Relaxed structures from a DFT study of these cases:
- interstitial N in Ni2Al3 (P-3m1)
- off-center N on Al's site in Ni2Al3 (P-3m1)
- interstitial N next to a vacancy of Al in Ni2Al3 (P-3m1)
- off-center N on Ni's site in Ni2Al3 (P-3m1)
- N at a vacancy of Ni near Ni on Al's site in Ni2Al3 (P-3m1)

They can include metastable forms and reference structures, such as a clean host or a free molecule. Learned potentials proposed many of the starting structures, and made any amorphous part.

A periodic cell (Al107NNi72), relaxed in r2SCAN:
180
Lattice="0 0 14.5981 0 13.878 4.866 -12.0187 6.939 -4.866" pbc="T T T"
Al -10.147 8.087 -3.056
Ni -2.01 1.163 -0.705
Ni -4.015 4.643 -0.719
Ni -6.015 8.095 -0.71
Ni -8.019 11.56 -0.71
Ni -10.014 15.035 -0.713
Ni -9.934 8.044 -0.648
Al -10.057 10.376 -0.106
Al -5.989 3.46 0.015
Al -7.992 6.921 0.034
Al -4.008 6.947 0.001
Al -6.015 10.409 -0.001
Al -8.015 13.872 -0.002
Al 0 0 0.14
Ni -3.959 2.31 0.724
Ni -5.998 5.774 0.716
Ni -8.012 9.258 0.718
Ni -10.014 12.708 0.704
Al -3.998 4.624 1.713
Al 0 4.645 1.72
Al -10.03 8.1 1.72
Al -6.007 8.096 1.713
Al -2.001 8.098 1.71
Al -8.025 11.556 1.706
Al -4.004 11.569 1.716
Al -10.013 15.028 1.709
Al -6.007 15.028 1.712
Al -7.999 18.487 1.711
Al -1.872 1.148 1.81
N 0 1.14 1.757
Al -1.999 5.786 3.148
Al -10.021 12.72 3.145
Al -10.015 5.783 3.158
Al -6.004 5.779 3.155
Al -8.013 9.25 3.155
Al -4.008 9.251 3.154
Al -6.011 12.713 3.154
Al -8.004 16.185 3.159
Al -9.98 19.626 3.16
Ni 0 4.672 4.15
Ni -8.011 4.626 4.158
Ni -4 4.621 4.156
Ni -10.017 8.098 4.152
Ni -6.01 8.093 4.155
Ni -2.004 8.096 4.153
Ni -8.016 11.565 4.153
Ni -4.013 11.558 4.15
Ni 0 11.574 4.174
Ni -10.01 15.034 4.151
Ni -5.993 15.029 4.159
Ni -7.999 18.489 4.163
Al 0 0.038 4.757
Al -1.962 3.437 4.76
Al -6.004 3.469 4.865
Al -8.013 6.939 4.86
Al -4.004 6.933 4.864
Al 0 6.938 4.871
Al -10.017 10.411 4.863
Al -6.011 10.407 4.863
Al -2.006 10.4 4.862
Al -8.005 13.88 4.866
Al -3.992 13.874 4.888
Al -10.013 17.346 4.872
Ni 0 2.303 5.549
Ni -4.007 2.319 5.584
Ni -10.016 5.788 5.586
Ni -6.009 5.783 5.578
Ni -2.005 5.769 5.57
Ni -4.01 9.243 5.58
Ni 0 9.243 5.58
Ni -8.013 9.253 5.579
Ni -10.01 12.728 5.567
Ni -6.007 12.722 5.577
Ni -2.037 12.685 5.575
Ni -8.003 16.189 5.58
Ni -10.022 19.658 5.583
Al -1.989 1.161 6.586
Al -8.015 4.63 6.582
Al -3.993 4.617 6.572
Al 0 4.607 6.557
Al -10.007 8.098 6.572
Al -6.012 8.089 6.578
Al -2.006 8.089 6.575
Al -4.02 11.548 6.577
Al 0 11.545 6.59
Al -8.014 11.569 6.576
Al -10.014 15.044 6.572
Al -5.996 15.038 6.581
Al -8.012 18.5 6.582
Al 0 2.316 8.005
Al -10.03 5.798 8.036
Al -6.008 5.774 8.02
Al -1.998 5.781 8.011
Al -4.014 9.246 8.025
Al 0 9.243 8.022
Al -8.001 9.258 8.023
Al -10.02 12.75 8.009
Al -6.007 12.72 8.022
Al -2.038 12.687 8.026
Al -8.005 16.19 8.021
Al -3.986 16.172 8.021
Ni -2.002 1.159 9.018
Ni -4.002 4.626 9.019
Ni 0 4.628 9.007
Ni -10.009 8.102 9.027
Ni -6.025 8.09 9.025
Ni -2.009 8.095 9.017
Ni -4.02 11.55 9.029
Ni -8.004 11.582 9.013
Ni 0 11.566 9.021
Ni -6.004 15.034 9.022
Ni -10.012 15.051 9.017
Ni -2.084 14.983 9.084
Al 0 0.004 9.731
Al -6.007 3.468 9.729
Al -2.002 3.472 9.729
Al -4.013 6.941 9.732
Al 0 6.942 9.725
Al -9.991 10.448 9.652
Al -6.03 10.399 9.747
Al -2.006 10.407 9.738
Al -8.011 13.886 9.733
Al -10.015 17.355 9.737
Al -8.026 6.935 9.754
Al -4.027 13.86 9.766
Ni -4.006 2.314 10.445
Ni 0 2.319 10.425
Ni -6.012 5.783 10.444
Ni -2.008 5.789 10.433
Ni -4.016 9.25 10.446
Ni 0 9.255 10.442
Ni -10.012 12.734 10.437
Ni -6.021 12.713 10.448
Ni -1.996 12.719 10.449
Ni -8.012 16.195 10.442
Ni -8.06 9.249 10.456
Al -4.005 4.63 11.442
Al 0 4.645 11.427
Al -6.023 8.099 11.447
Al -2.005 8.105 11.438
Al -8.02 11.563 11.445
Al -4.007 11.561 11.448
Al 0 11.582 11.441
Al -10.017 15.037 11.442
Al -6.012 15.035 11.445
Al 0 2.301 12.819
Al -4.018 2.319 12.889
Al -6.011 5.781 12.888
Al -1.998 5.811 12.875
Al -8.033 9.233 12.887
Al -4.014 9.251 12.887
Al 0 9.264 12.885
Al -10.02 12.725 12.88
Al -6.015 12.718 12.887
Al -2.003 12.722 12.89
Al -8.01 16.19 12.886
Al -4.005 16.189 12.887
Ni 0 4.66 13.856
Ni -2.006 8.112 13.883
Ni -4.008 11.565 13.89
Ni 0 11.569 13.893
Ni -6.009 15.032 13.887
Ni -8.006 18.497 13.882
Al -2.028 3.509 14.518
Al 0 6.951 14.59
Al -2.004 10.416 14.603
Al -4.006 13.878 14.592
Al -10.013 17.339 14.594
Ni 0 2.498 15.124
Ni -2.007 5.795 15.303
Ni -4.007 9.256 15.308
Ni 0 9.26 15.311
Ni -6.01 12.722 15.31
Ni -2.003 12.727 15.318
Ni -8.009 16.182 15.312
Ni -9.981 19.624 15.307
Al 0 11.57 16.319
Al -2.011 15.037 16.304
Al 0 9.257 17.756
Al -1.989 12.737 17.768

A periodic cell (Al108NNi71), relaxed in r2SCAN:
180
Lattice="0 0 14.5981 0 13.878 4.866 -12.0187 6.939 -4.866" pbc="T T T"
Al -8.015 4.641 -3.159
Al -9.896 8.027 -3.167
Ni -10.046 8.113 -0.761
Ni -8.004 4.627 -0.712
Ni -3.964 4.602 -0.697
Ni -6.006 8.088 -0.712
Ni -12.014 11.596 -0.662
Ni -8.018 11.566 -0.714
Ni -10.02 15.033 -0.712
Ni -12.012 18.5 -0.722
Al -5.995 3.471 0
Al -8.02 6.944 -0.019
Al -4 6.926 0
Al -10.018 10.419 0.017
Al -6.01 10.405 0.003
Al -10.017 17.355 0.005
Al -1.833 3.371 0.138
Ni -3.985 2.309 0.7
Ni -10.018 5.79 0.704
Ni -6.011 5.784 0.714
Ni -8.02 9.25 0.704
Ni -10.01 12.731 0.719
N -0.702 2.718 1.612
Al -1.976 1.251 1.728
Al -8.011 4.627 1.709
Al -3.99 4.616 1.711
Al -0.068 4.555 1.728
Al -10.019 8.097 1.698
Al -6.01 8.093 1.709
Al -2.005 8.091 1.71
Al -12.016 11.576 1.734
Al -8.009 11.568 1.711
Al -4.015 11.559 1.707
Al -10.012 15.044 1.712
Al -6.01 15.035 1.712
Al -10.015 5.785 3.148
Al -8.014 9.251 3.148
Al -6.004 5.78 3.152
Al -1.998 5.796 3.163
Al -12.016 9.25 3.17
Al -4.002 9.254 3.156
Al -10.008 12.726 3.156
Al -6.009 12.726 3.155
Al -8.009 16.199 3.153
Al -10.028 19.638 3.158
Al -0.026 2.328 3.274
Ni -2.055 14.986 4.106
Ni -4.002 4.624 4.153
Ni -10.01 8.093 4.15
Ni -6.008 8.098 4.152
Ni -2.004 8.104 4.158
Ni -12.017 11.571 4.155
Ni -8.008 11.565 4.152
Ni -4.002 11.57 4.157
Ni -10.013 15.037 4.153
Ni -6.012 15.04 4.153
Al -2.014 3.476 4.904
Al -12.017 6.938 4.864
Al -8.01 6.937 4.864
Al -4.005 6.942 4.864
Al -0.002 6.954 4.884
Al -10.014 10.408 4.864
Al -6.005 10.41 4.868
Al -1.998 10.433 4.877
Al -12.017 13.881 4.861
Al -8.009 13.882 4.867
Al -4.021 13.875 4.883
Al -10.013 17.35 4.869
Ni -0.012 2.32 5.617
Ni -10.013 5.78 5.569
Ni -6.007 5.781 5.575
Ni -2.006 5.79 5.586
Ni -12.015 9.25 5.582
Ni -8.009 9.251 5.569
Ni -4 9.26 5.578
Ni -0.001 9.261 5.578
Ni -10.012 12.725 5.572
Ni -6.012 12.719 5.577
Ni -1.966 12.791 5.58
Ni -12.017 16.193 5.576
Ni -8.009 16.196 5.578
Al -4.01 4.628 6.579
Al -10.028 8.103 6.579
Al -5.999 8.092 6.57
Al -2.005 8.106 6.581
Al -12.009 11.551 6.567
Al -8.013 11.561 6.574
Al -3.988 11.579 6.578
Al -0.008 11.581 6.568
Al -10.015 15.046 6.573
Al -6.007 15.038 6.576
Al -4.011 2.315 8.025
Al -9.996 5.77 8.006
Al -6.003 5.779 8.019
Al -2.007 5.786 8.025
Al -7.992 9.242 8.006
Al -4.006 9.261 8.019
Al 0.001 9.261 8.018
Al -9.997 12.746 8.008
Al -6.01 12.723 8.019
Al -1.998 12.756 8.02
Al -8.013 16.186 8.022
Al -4.016 16.18 8.029
Ni -4.006 4.626 9.023
Ni -9.992 8.082 9.013
Ni -5.999 8.095 9.015
Ni -2.003 8.097 9.023
Ni -12.002 11.634 8.972
Ni -8.005 11.561 9.01
Ni -4.007 11.57 9.02
Ni -0.003 11.569 9.018
Ni -10.018 15.029 9.023
Ni -6.017 15.031 9.024
Ni -12.017 18.5 9.018
Ni -8.014 18.502 9.018
Ni -2.027 15.015 9.07
Al -12.014 6.97 9.599
Al -10.04 10.389 9.599
Al -1.999 3.467 9.73
Al -7.989 6.926 9.695
Al -4.002 6.938 9.739
Al -6.017 10.406 9.737
Al -2.006 10.409 9.729
Al -8.031 13.861 9.743
Al -0.01 13.875 9.749
Al -10.014 17.343 9.734
Al -6.012 17.345 9.73
Al -4.02 13.872 9.75
Ni -4.003 2.31 10.444
Ni -10.036 5.809 10.436
Ni -6 5.777 10.445
Ni -1.999 5.781 10.444
Ni -8.046 9.257 10.436
Ni -4.013 9.251 10.441
Ni -10.057 12.654 10.446
Ni -6.018 12.718 10.445
Ni -12.018 16.194 10.443
Ni -8.016 16.182 10.444
Ni -2.009 12.712 10.451
Ni -4.015 16.19 10.452
Al -1.986 1.155 11.433
Al -3.997 4.62 11.449
Al -6.024 8.091 11.439
Al -2.004 8.096 11.444
Al -8.03 11.564 11.434
Al -4.013 11.557 11.444
Al -0.001 11.561 11.443
Al -10.019 15.012 11.444
Al -6.019 15.031 11.447
Al -12.016 18.506 11.44
Al -8.004 18.497 11.436
Al -2.011 15.027 11.466
Al -3.992 2.315 12.885
Al -0.016 2.322 12.929
Al -5.992 5.772 12.89
Al -1.998 5.769 12.885
Al -4.012 9.245 12.885
Al -0.004 9.25 12.887
Al -7.999 9.274 12.89
Al -10.042 12.7 12.886
Al -6.017 12.716 12.884
Al -2.004 12.713 12.888
Al -8.021 16.186 12.885
Ni -2.009 8.095 13.885
Ni -4.007 11.561 13.885
Ni -6.011 15.034 13.889
Ni -2.007 15.03 13.887
Ni -8.007 18.496 13.881
Al -0.005 6.953 14.615
Al -2.005 10.404 14.599
Al -8.014 13.88 14.595
Al -4.008 13.875 14.593
Al -6.006 17.344 14.605
Ni -1.989 5.766 15.298
Ni -4.009 9.247 15.31
Ni -6.01 12.719 15.308
Ni -2.004 12.716 15.305
Ni -8.015 16.197 15.307
Al -2.015 12.693 17.741
Al -0.002 9.252 17.751

A periodic cell (Al108NNi71), relaxed in r2SCAN:
180
Lattice="0 0 14.5981 0 13.878 4.866 -12.0187 6.939 -4.866" pbc="T T T"
Al -8.042 4.644 -3.154
Al -10.278 8.247 -3.2
Al -10.028 5.853 -1.722
Ni -8.011 4.633 -0.714
Ni -4.022 4.635 -0.731
Ni -10.01 8.092 -0.661
Ni -6.015 8.091 -0.714
Ni -8.023 11.559 -0.714
Ni -10.023 15.032 -0.714
Al -5.989 3.464 0.01
Al -8.005 6.934 0.018
Al -3.991 6.924 0.01
Al -10.021 17.368 0.01
Al -10.006 10.414 0.071
Ni -3.919 2.32 0.705
Ni -6 5.777 0.71
Ni -8.005 9.249 0.717
Ni -10.014 12.729 0.717
Al -1.741 1.308 1.666
N 0 2.313 1.671
Al 0 4.323 1.666
Al -3.976 4.609 1.703
Al -10.001 8.087 1.748
Al -6 8.093 1.712
Al -2.002 8.061 1.712
Al -8 11.572 1.713
Al -4.021 11.553 1.703
Al -10.013 15.044 1.712
Al -6.027 15.027 1.703
Al -3.939 2.289 3.144
Al -1.948 5.736 3.144
Al -5.995 5.774 3.149
Al -8.001 9.257 3.158
Al -3.993 9.251 3.154
Al -10.006 12.729 3.158
Al -6 12.727 3.157
Al -8.007 16.203 3.154
Al 0 2.313 3.478
Ni 0 11.547 4.135
Ni -2.049 15.008 4.103
Ni -3.995 4.62 4.152
Ni 0 4.633 4.205
Ni -10.004 8.089 4.167
Ni -6.001 8.096 4.152
Ni -1.996 8.093 4.152
Ni -8.005 11.569 4.154
Ni -4 11.568 4.158
Ni -10.011 15.042 4.152
Ni -6.004 15.038 4.158
Al -2.012 3.475 4.937
Al -8.004 6.934 4.86
Al -3.998 6.936 4.85
Al 0 6.948 4.884
Al -10.012 10.411 4.871
Al -6.001 10.411 4.873
Al -1.997 10.429 4.876
Al -8.006 13.884 4.873
Al -4.001 13.881 4.9
Al -10.014 17.357 4.85
Ni -6.005 5.78 5.574
Ni -2.004 5.79 5.583
Ni -8.002 9.251 5.571
Ni -3.996 9.256 5.576
Ni 0 9.262 5.576
Ni -10.011 12.731 5.571
Ni -6.003 12.725 5.575
Ni -1.953 12.794 5.571
Ni -8.004 16.197 5.576
Ni -10.01 19.656 5.583
Ni 0 2.313 5.722
Al -4.018 4.633 6.579
Al 0 4.643 6.614
Al -10.021 8.099 6.571
Al -5.992 8.088 6.569
Al -2.005 8.105 6.578
Al -8.011 11.566 6.574
Al -3.977 11.583 6.578
Al 0 11.599 6.569
Al -10.013 15.053 6.569
Al -5.979 15.051 6.578
Al -8.005 18.497 6.578
Al -6.018 5.788 8.023
Al -2.013 5.79 8.024
Al -7.977 9.237 8.002
Al -4.012 9.264 8.02
Al 0 9.268 8.015
Al -6.003 12.725 8.013
Al -10.011 12.76 8.002
Al -1.99 12.792 8.01
Al -8.005 16.18 8.02
Al -10.014 19.648 8.024
Al 0 2.313 8.075
Ni -8.018 4.629 9.024
Ni -4.014 4.63 9.02
Ni 0 4.64 9.033
Ni -9.97 8.069 8.969
Ni -6.015 8.099 9.024
Ni -2.008 8.103 9.018
Ni -7.997 11.574 9.001
Ni -4.007 11.572 9.018
Ni 0 11.577 9.018
Ni -10.015 15.028 9.024
Ni -6.003 15.03 9.018
Ni -8.009 18.496 9.018
Ni -2.009 15.031 9.071
Al -10.024 10.404 9.512
Al -2.007 3.472 9.737
Al -4.013 6.945 9.739
Al 0 6.949 9.726
Al -6.03 10.403 9.742
Al -2.005 10.418 9.716
Al -8.027 13.863 9.742
Al -10.014 17.338 9.739
Al -6.002 17.342 9.716
Al -8.017 6.942 9.766
Al -4.014 13.873 9.75
Al 0 13.867 9.803
Ni -6.016 5.786 10.441
Ni -2.007 5.792 10.437
Ni -10.066 5.855 10.437
Ni -8.1 9.26 10.437
Ni -4.015 9.258 10.442
Ni 0 9.258 10.44
Ni -10.053 12.642 10.437
Ni -6.018 12.716 10.442
Ni -2.009 12.717 10.449
Ni -8.011 16.18 10.442
Ni -4.014 16.188 10.449
Ni -10.01 19.652 10.437
Ni 0 2.313 10.457
Al -1.998 1.16 11.437
Al -4.007 4.627 11.44
Al 0 4.62 11.437
Al -6.039 8.112 11.444
Al -2.006 8.114 11.435
Al -8.042 11.548 11.435
Al -4.013 11.558 11.444
Al 0 11.551 11.445
Al -10.016 15 11.444
Al -6.019 15.032 11.444
Al -7.998 18.492 11.435
Al -2.018 15.026 11.48
Al 0 2.313 12.921
Al -6.015 5.786 12.879
Al -2.008 5.821 12.868
Al -8.08 9.228 12.876
Al -4.014 9.241 12.886
Al 0 9.242 12.889
Al -10.07 12.675 12.876
Al -6.023 12.713 12.881
Al -2.005 12.709 12.89
Al -8.025 16.19 12.886
Al -4.018 16.196 12.89
Al -9.985 19.637 12.868
Ni 0 4.679 13.835
Ni -2.003 8.089 13.89
Ni -4.01 11.557 13.884
Ni 0 11.556 13.886
Ni -6.018 15.035 13.884
Ni -2.015 15.028 13.899
Al 0 0.01 14.379
Al -1.995 3.465 14.379
Al 0 6.934 14.632
Al -6.016 10.403 14.582
Al -2.005 10.399 14.605
Al -8.021 13.875 14.582
Al -4.015 13.873 14.592
Al 0 13.873 14.603
Al -6.018 17.35 14.605
Ni -1.966 5.703 15.303
Ni -4.008 9.241 15.308
Ni 0 9.244 15.307
Ni -6.014 12.719 15.306
Ni -2.009 12.713 15.303
Ni -8.022 16.195 15.308
Ni -4.016 16.19 15.303
Al 0 11.564 16.306
Al 0 9.245 17.745
Al -2.034 12.698 17.734
Al -4.042 16.176 17.734

A periodic cell (Al107NNi72), relaxed in r2SCAN:
180
Lattice="0 0 14.5981 0 13.878 4.866 -12.0187 6.939 -4.866" pbc="T T T"
Al -10.102 8.046 -3.265
Al -10 5.793 -1.705
Al -12.002 9.261 -1.705
Ni -2.007 1.168 -0.714
Ni -8.006 4.622 -0.707
Ni -4.011 4.631 -0.713
Ni -10.021 8.092 -0.725
Ni -6.009 8.097 -0.706
Ni -8.011 11.564 -0.706
Ni -10.014 15.028 -0.713
Ni -12.01 18.495 -0.714
Al -12.017 6.94 -0.003
Al -8.013 6.94 -0.001
Al -10.015 10.408 -0.001
Ni -6.008 5.783 0.713
Ni -8.011 9.253 0.707
Ni -10.014 12.723 0.713
Al -1.924 1.121 1.691
Al -8.007 4.622 1.711
Al -4.008 4.62 1.711
Al -0.014 4.644 1.717
Al -10.014 8.096 1.695
Al -6.009 8.098 1.716
Al -2 8.095 1.71
Al -8.01 11.564 1.716
Al -3.981 11.58 1.722
Al -10.022 15.035 1.711
Al -6.008 15.037 1.71
Al -8.004 18.482 1.717
Al -12.01 18.59 1.691
Al -3.986 2.301 3.144
Al -6.007 5.781 3.155
Al -2.01 5.788 3.157
Al -8.016 9.25 3.164
Al -4.005 9.262 3.158
Al -10.015 12.724 3.155
Al -6 12.718 3.158
Al -8.011 16.183 3.157
Ni -10.026 8.09 4.121
Ni -1.998 1.157 4.151
Ni -4.006 4.627 4.153
Ni 0 4.634 4.159
Ni -6.016 8.1 4.16
Ni -2.006 8.099 4.153
Ni -8.012 11.557 4.16
Ni -3.992 11.573 4.159
Ni -10.015 15.035 4.153
Ni -6.007 15.03 4.153
Ni -12.016 18.508 4.151
Al -2.004 3.472 4.868
Al -8.015 6.932 4.85
Al -4.007 6.942 4.863
Al -0.001 6.946 4.866
Al -10.023 10.41 4.85
Al -6.007 10.41 4.883
Al -1.995 10.424 4.87
Al -8.011 13.876 4.863
Al -3.989 13.878 4.87
Al -10.014 17.346 4.868
Al -6.004 17.343 4.866
Ni -4.007 2.314 5.57
Ni -0.001 2.317 5.576
Ni -6.016 5.782 5.578
Ni -2.003 5.785 5.578
Ni -8.036 9.238 5.623
Ni -4.002 9.256 5.578
Ni -0.003 9.256 5.579
Ni -10.02 12.717 5.578
Ni -6.003 12.723 5.578
Ni -1.935 12.761 5.56
Ni -8.01 16.19 5.578
Ni -4.004 16.186 5.579
Ni -10.013 19.657 5.576
Al -10.033 8.086 6.481
Al -4.013 4.632 6.577
Al -0.001 4.632 6.577
Al -8.053 4.655 6.586
Al -5.997 8.075 6.575
Al -2.004 8.103 6.578
Al -12.014 11.515 6.586
Al -8.024 11.585 6.575
Al -3.98 11.58 6.571
Al -10.014 15.026 6.577
Al -6.003 15.031 6.578
Al -4.014 2.316 8.014
Al -0.005 2.318 8.005
Al -6.028 5.782 8.027
Al -2.009 5.789 8.019
Al -10.133 5.883 8.048
Al -11.99 9.1 8.048
Al -7.912 9.31 8.034
Al -4.019 9.258 8.022
Al -0.001 9.275 8.01
Al -10.025 12.706 8.027
Al -6.01 12.708 8.022
Al -2 12.723 8.021
Al -8.009 16.183 8.019
Al -10.014 19.654 8.005
N -10.658 7.724 8.187
Ni -4.014 4.629 9.017
Ni -0.004 4.632 9.018
Ni -8.053 4.688 9.014
Ni -6.041 8.092 9.027
Ni -2.007 8.099 9.021
Ni -11.985 11.498 9.014
Ni -8.032 11.54 9.027
Ni -4 11.569 9.021
Ni -10.017 15.026 9.017
Ni -6.008 15.029 9.021
Ni -8.01 18.498 9.018
Ni -11.849 7.037 9.574
Al -6.03 3.487 9.718
Al -2.014 3.474 9.714
Al -4.012 6.942 9.724
Al -0.002 6.938 9.733
Al -2 10.41 9.728
Al -12.014 13.851 9.718
Al -8.013 13.871 9.724
Al -4.003 13.88 9.728
Al -10.017 17.336 9.714
Al -6.011 17.346 9.733
Al -5.994 10.417 9.767
Al -8.033 6.954 9.852
Al -10.012 10.383 9.852
Ni -4.018 2.319 10.435
Ni -0.018 2.324 10.412
Ni -2.003 5.776 10.443
Ni -8.003 9.257 10.449
Ni -4 9.253 10.447
Ni 0 9.251 10.436
Ni -6.006 12.727 10.447
Ni -2.003 12.722 10.444
Ni -8.018 16.194 10.443
Ni -10.015 19.639 10.412
Ni -6 5.786 10.451
Ni -10.008 12.728 10.451
Al -2.019 1.178 11.43
Al -4.007 4.625 11.444
Al -2.004 8.086 11.443
Al -4 11.568 11.446
Al -0.002 11.563 11.437
Al -10.017 15.035 11.444
Al -6.018 15.038 11.443
Al -2.006 15.034 11.437
Al -12.008 18.48 11.43
Al -5.995 8.106 11.456
Al -7.996 11.572 11.456
Al -6.012 5.786 12.887
Al -1.984 5.769 12.884
Al -8.049 9.231 12.872
Al -0.001 9.244 12.88
Al -3.999 9.255 12.893
Al -10.014 12.718 12.887
Al -6.003 12.726 12.893
Al -2.004 12.721 12.885
Al -8.014 16.214 12.884
Ni -1.998 8.09 13.885
Ni -4.002 11.567 13.892
Ni -0.002 11.559 13.875
Ni -6.011 15.042 13.885
Ni -2.009 15.036 13.875
Al -2.02 3.476 14.583
Al -4.004 6.94 14.595
Al -6.007 10.41 14.597
Al -2.001 10.407 14.598
Al -8.01 13.88 14.595
Al -4.006 13.881 14.598
Al -0.009 13.873 14.571
Al -10.018 17.33 14.583
Ni -2.001 5.781 15.305
Ni -0.001 9.239 15.301
Ni -4.004 9.254 15.314
Ni -6.007 12.723 15.314
Ni -1.994 12.727 15.312
Ni -8.013 16.193 15.305
Ni -0.05 2.373 15.352
Ni -9.988 19.587 15.352
Al -0.003 9.255 17.753
Al -1.924 12.767 17.767
Al -4.005 16.187 17.753

A periodic cell (Al107NNi72), relaxed in r2SCAN:
180
Lattice="0 0 14.5981 0 13.878 4.866 -12.0187 6.939 -4.866" pbc="T T T"
Al -10.104 8.033 -3.253
Al -8.025 4.637 -3.156
Al -10.012 5.788 -1.697
Al -12.006 9.265 -1.702
Ni -2.001 1.163 -0.703
Ni -8.011 4.625 -0.707
Ni -4.018 4.637 -0.713
Ni -10.03 8.091 -0.724
Ni -6.017 8.099 -0.713
Ni -8.013 11.566 -0.708
Ni -10.014 15.026 -0.71
Ni -11.98 18.535 -0.716
Al -6.008 3.468 -0.003
Al -2.025 3.484 0.018
Al -8.018 6.941 0.004
Al -10.019 10.408 0.005
Ni -6.011 5.783 0.711
Ni -8.01 9.256 0.703
Ni -10.017 12.724 0.717
Ni -12.016 16.2 0.714
Al -1.946 1.135 1.705
Al -8.009 4.624 1.711
Al -4.011 4.623 1.713
Al -0.027 4.638 1.725
Al -10.018 8.096 1.692
Al -6.002 8.096 1.706
Al -1.994 8.1 1.713
Al -8.008 11.576 1.709
Al -3.978 11.583 1.722
Al -10.016 15.038 1.713
Al -6.004 15.042 1.713
Al -8.004 9.261 3.128
Al -3.994 2.305 3.152
Al -6.003 5.783 3.154
Al -2.012 5.79 3.163
Al -12.014 9.249 3.172
Al -3.992 9.262 3.152
Al -10.011 12.725 3.158
Al -5.995 12.73 3.155
Al -8.012 16.192 3.155
Ni -10.003 8.09 4.109
Ni -5.998 8.103 4.145
Ni -8.001 11.575 4.147
Ni -2.001 1.156 4.161
Ni -4.008 4.627 4.158
Ni -0.003 4.637 4.171
Ni -2 8.104 4.155
Ni -12.016 11.555 4.171
Ni -3.986 11.576 4.151
Ni -10.017 15.034 4.157
Ni -6.005 15.036 4.158
Al -7.999 6.935 4.821
Al -10.003 10.411 4.848
Al -0.002 0.001 4.865
Al -2.006 3.472 4.872
Al -4.004 6.944 4.87
Al -0.001 6.95 4.87
Al -5.986 10.421 4.851
Al -1.981 10.431 4.863
Al -8.009 13.877 4.87
Al -3.995 13.881 4.872
Al -10.017 17.345 4.873
Ni -7.981 9.275 5.525
Ni -0.005 2.317 5.586
Ni -6.016 5.786 5.58
Ni -2.001 5.786 5.584
Ni -11.985 9.228 5.637
Ni -3.994 9.261 5.575
Ni -10.014 12.716 5.581
Ni -6.004 12.719 5.579
Ni -1.973 12.749 5.584
Ni -8.011 16.19 5.578
Ni -4.012 16.191 5.585
Ni -10.017 19.655 5.579
Al -9.973 8.085 6.446
Al -2.001 1.159 6.584
Al -4.014 4.632 6.58
Al 0 4.625 6.59
Al -5.999 8.107 6.57
Al -1.998 8.103 6.579
Al -12.007 11.548 6.591
Al -8.017 11.536 6.577
Al -3.984 11.577 6.573
Al -0.015 11.621 6.568
Al -10.015 15.023 6.58
Al -6.004 15.029 6.581
Al -4.007 2.316 8.021
Al -6.032 5.792 8.02
Al -2.007 5.783 8.026
Al -10.037 5.914 8.05
Al -8.036 9.171 8.005
Al -4.008 9.253 8.021
Al 0 9.267 8.016
Al -10.013 12.7 8.029
Al -6.023 12.707 8.019
Al -2.011 12.721 8.032
Al -8.01 16.18 8.02
Al -10.019 19.651 8.001
N -9.317 7.714 8.12
Ni -1.995 1.16 9.03
Ni -8.035 4.649 9.028
Ni -4.008 4.626 9.019
Ni -6.03 8.1 9.032
Ni -2.005 8.093 9.021
Ni -11.995 11.526 9.023
Ni -8.052 11.497 9.02
Ni -4.006 11.567 9.023
Ni -0.003 11.567 9.023
Ni -10.015 15.023 9.019
Ni -6.013 15.027 9.021
Ni -8.012 18.498 9.019
Al -8.188 7.036 9.589
Al -6.023 3.487 9.731
Al -1.996 3.465 9.748
Al -4.021 6.939 9.733
Al -0.003 6.935 9.735
Al -6 10.409 9.72
Al -2.006 10.407 9.733
Al -8.017 13.855 9.72
Al -4.009 13.877 9.733
Al -10.015 17.333 9.712
Al -6.011 17.346 9.737
Al -12.015 20.808 9.724
Ni -11.943 6.992 9.764
Al -10.026 10.377 9.884
Ni -4.015 2.325 10.441
Ni -6.055 5.809 10.429
Ni -2.01 5.778 10.447
Ni -4.005 9.248 10.446
Ni -0.003 9.25 10.441
Ni -6.013 12.715 10.441
Ni -12.014 16.185 10.441
Ni -8.014 16.186 10.443
Ni -4.007 16.189 10.443
Ni -10.025 19.635 10.402
Ni -7.971 9.295 10.489
Ni -10.021 12.725 10.455
Ni -2.006 12.723 10.452
Al -4.025 4.637 11.441
Al -6.032 8.096 11.445
Al -2.009 8.087 11.445
Al -4.004 11.561 11.446
Al -0.006 11.56 11.441
Al -10.014 15.033 11.447
Al -6.016 15.033 11.442
Al -11.986 18.509 11.442
Al -7.999 11.588 11.458
Al -8.047 18.511 11.45
Al -3.995 2.318 12.894
Al -0.073 2.264 12.945
Al -6.023 5.789 12.881
Al -1.994 5.768 12.889
Al -8.063 9.233 12.88
Al -0.003 9.242 12.884
Al -4.008 9.251 12.887
Al -10.021 12.716 12.891
Al -6 12.728 12.893
Al -2.003 12.721 12.892
Al -12.016 16.211 12.89
Al -8.01 16.201 12.887
Ni -2 8.09 13.889
Ni -4.002 11.57 13.893
Ni -0.004 11.555 13.879
Ni -6.007 15.041 13.885
Al -4.011 6.945 14.591
Al 0.001 6.923 14.59
Al -6.007 10.412 14.599
Al -1.999 10.408 14.602
Al -8.009 13.879 14.595
Al -4.003 13.884 14.598
Al -10.01 17.328 14.58
Ni -0.04 2.348 15.339
Ni -2.011 5.793 15.312
Ni -4.003 9.256 15.309
Ni -6.004 12.725 15.312
Ni -1.991 12.726 15.318
Ni -8.005 16.188 15.31
Ni -10.032 19.576 15.359
Al -2.025 15.032 16.309
Al -1.912 12.765 17.781
